| Compound | Symmetry | Theory | Remark | Result | experimental value |
|---|---|---|---|---|---|
| orthorhombic BaSr2Ta2Si2N8 | Pca21, no. 29 | r2SCAN | - | calculated least direct gap 3.28 eV | - |
| rhombohedral Ba3Tm2Lu2O9 | R3, no. 146 | HSE06 | 4f levels left out | calculated least direct gap 5.08 eV | - |
| orthorhombic GaTeBr | Pnnm, no. 58 | HSE06+D3 | - | calculated least direct gap 2.97 eV; density 5.17 g/cm³; energy above competing phases -41 meV/atom | GaTeBr (phase not stated): density 4.83 g/cm³ |
| Th3P4-type Th3Sb4 | - | HSEsol | - | calculated least direct gap 0.59 eV; density 9.66 g/cm³; energy above competing phases -107 meV/atom | - |
| monoclinic CuTa3O8 | C2/c, no. 15 | r²SCANh | - | calculated least direct gap 1.85 eV; calculated band gap with spin-orbit coupling 1.70 eV; density 8.73 g/cm³; energy above competing phases 35 meV/atom | - |
| trigonal NaYZn2Te4 | P-3m1, no. 164 | r²SCAN+rVV10 | - | calculated least direct gap 1.37 eV | - |
| hexagonal WTeSe | P63mc, no. 186 | HSE06+D3 | - | calculated least direct gap 1.92 eV; calculated band gap with spin-orbit coupling 0.87 eV; density 10.37 g/cm³; energy above competing phases 28 meV/atom | - |
| tetragonal Ge3SiS8 | P-42m, no. 111 | HSE06 | - | calculated least direct gap 2.39 eV; calculated band gap with spin-orbit coupling 2.19 eV | - |
| monoclinic CuGa2F7 | C2/c, no. 15 | HSE06 | - | calculated least direct gap 2.83 eV; calculated band gap with spin-orbit coupling 2.80 eV | - |
| rhombohedral Rb2Mo3O9(TeO3) | R3, no. 146 | r2SCAN | - | calculated least direct gap 2.31 eV | - |
| monoclinic Li2ScZrSb8O15N | C2, no. 5 | HSE06 | - | calculated least direct gap 3.18 eV | - |
| tetragonal Zn2Si5P4H4 | I-42d, no. 122 | r²SCANh | - | calculated least direct gap 0.84 eV; density 2.72 g/cm³ | - |